Simulation summary

| crystal | system | method | remark | core-level O 1s binding energy (from the vacuum level of the adsorbate-free surface, calibrated to one measured line) [eV] | core-level O 1s binding-energy shift (relative to the substrate's own line) [eV] | initial-state part of the O 1s shift (relative to the substrate's own line) [eV] | final-state (screening) part of the O 1s shift (relative to the substrate's own line) [eV] |
|---|---|---|---|---|---|---|---|
| amorphous SiO2 surface at a coverage of 4.1 OH per nm² | surface O atom (bonded to Si, and to Si of the adsorbate; 0.4 Å below the adsorbate-free surface's top heavy atom) beside the adsorbed product of the step O-SiH2I* + H2O → O-SiH2(OH)* + HI (earlier: SiH2I2 binds at O-H and loses I as HI), surface concentration Γ = 0.69 nm⁻² | r2SCAN ΔSCF on r2SCAN+rVV10 geometries | its lab check passed, but had no case like this; one small patch, and a learned potential made the glass; the surface is metastable, as it has a lower form; the product may have lower forms | 538.14 | -0.06 | -0.23 | 0.17 |